Calculated properties

We ran HSE on diffusion of Be-site Li via Be vacancies in wurtzite BeO in P6_3mc (path: the lowest for long-range travel within one plane, charge -3) (remark: the pair may not be bound; a rival form or path lies close; not checked against measurements) and found that its lowest principal value of the saddle's elastic dipole less the ground state's orientation average (positive if it expands the crystal) is -6.2 eV, its middle principal value of the saddle's elastic dipole less the ground state's orientation average (positive if it expands the crystal) is -1.7 eV and its highest principal value of the saddle's elastic dipole less the ground state's orientation average (positive if it expands the crystal) is 5.5 eV. When diffusion of interstitial Pt in alpha-quartz GeO2 in P3_121 (path: the lowest for long-range travel along one line, charge +2) is calculated with HSE (remark: a rival form or path lies close; not checked against measurements), the lowest principal value of the saddle's elastic dipole less the ground state's orientation average (positive if it expands the crystal) is -0.8 eV, the middle principal value of the saddle's elastic dipole less the ground state's orientation average (positive if it expands the crystal) is 4.0 eV and the highest principal value of the saddle's elastic dipole less the ground state's orientation average (positive if it expands the crystal) is 5.1 eV. We ran GGA-PBEsol on S migration by the vacancy mechanism in MgO in Fm-3m (path: the lowest for long-range travel, on O's site, paired with a vacancy of O, charge +2) (remark: not checked against measurements) and found that its lowest principal value of the saddle's elastic dipole less the ground state's orientation average (positive if it expands the crystal) is -2.0 eV, its middle principal value of the saddle's elastic dipole less the ground state's orientation average (positive if it expands the crystal) is 5.2 eV and its highest principal value of the saddle's elastic dipole less the ground state's orientation average (positive if it expands the crystal) is 15.8 eV. When diffusion of interstitial Mn in ZB GaAs (path: the lowest for long-range travel, charge +1) is calculated with GGA-PBEsol (remark: a rival form or path lies close; the same calculation in r2SCAN missed its lab check), the lowest principal value of the saddle's elastic dipole less the ground state's orientation average (positive if it expands the crystal) is -0.6 eV, the middle principal value of the saddle's elastic dipole less the ground state's orientation average (positive if it expands the crystal) is 2.0 eV and the highest principal value of the saddle's elastic dipole less the ground state's orientation average (positive if it expands the crystal) is 2.3 eV. We ran r²SCAN on diffusion of interstitial Ar in zinc-blende InP in F-43m (path: the lowest for long-range travel, charge 0) (remark: a rival form or path lies close; this method missed its lab check) and found that its lowest principal value of the saddle's elastic dipole less the ground state's orientation average (positive if it expands the crystal) is -1.5 eV, its middle principal value of the saddle's elastic dipole less the ground state's orientation average (positive if it expands the crystal) is -0.8 eV and its highest principal value of the saddle's elastic dipole less the ground state's orientation average (positive if it expands the crystal) is 9.1 eV. When diffusion of interstitial Ta in fluorite CaF2 (path: the lowest for long-range travel, charge +2) is calculated with r²SCAN (remark: the supercell may bias an open shell's anisotropy; not checked against measurements), the lowest principal value of the saddle's elastic dipole less the ground state's orientation average (positive if it expands the crystal) is 1.4 eV, the middle principal value of the saddle's elastic dipole less the ground state's orientation average (positive if it expands the crystal) is 7.1 eV and the highest principal value of the saddle's elastic dipole less the ground state's orientation average (positive if it expands the crystal) is 12.1 eV. We ran HSE on diffusion of interstitial Sn in θ-Al2O3 in C2/m (path: the lowest for long-range travel along one line, charge 0) (remark: a rival form or path lies close; not checked against measurements) and found that its lowest principal value of the saddle's elastic dipole less the ground state's orientation average (positive if it expands the crystal) is -2.0 eV, its middle principal value of the saddle's elastic dipole less the ground state's orientation average (positive if it expands the crystal) is 5.1 eV and its highest principal value of the saddle's elastic dipole less the ground state's orientation average (positive if it expands the crystal) is 10.0 eV. We ran r²SCAN on diffusion of interstitial Ru in cubic Y2O3 (path: the lowest for long-range travel, charge +1) (remark: a change of spin could lower the barrier; the supercell may bias an open shell's anisotropy; not checked against measurements) and found that its lowest principal value of the saddle's elastic dipole less the ground state's orientation average (positive if it expands the crystal) is -4.8 eV, its middle principal value of the saddle's elastic dipole less the ground state's orientation average (positive if it expands the crystal) is 7.9 eV and its highest principal value of the saddle's elastic dipole less the ground state's orientation average (positive if it expands the crystal) is 9.7 eV. When diffusion of interstitial In in zinc-blende ZnS in F-43m (path: the lowest for long-range travel, charge +1) is calculated with r²SCAN (remark: a rival form or path lies close; not checked against measurements), the lowest principal value of the saddle's elastic dipole less the ground state's orientation average (positive if it expands the crystal) is -3.4 eV, the middle principal value of the saddle's elastic dipole less the ground state's orientation average (positive if it expands the crystal) is -3.2 eV and the highest principal value of the saddle's elastic dipole less the ground state's orientation average (positive if it expands the crystal) is 13.5 eV. We ran GGA-PBEsol on diffusion of interstitial Fe in ZrSiO4 in I4_1/amd (path: the lowest for long-range travel along one line, charge +3) (remark: the supercell may bias an open shell's anisotropy; not checked against measurements) and found that its lowest principal value of the saddle's elastic dipole less the ground state's orientation average (positive if it expands the crystal) is -1.8 eV, its middle principal value of the saddle's elastic dipole less the ground state's orientation average (positive if it expands the crystal) is 1.1 eV and its highest principal value of the saddle's elastic dipole less the ground state's orientation average (positive if it expands the crystal) is 3.3 eV.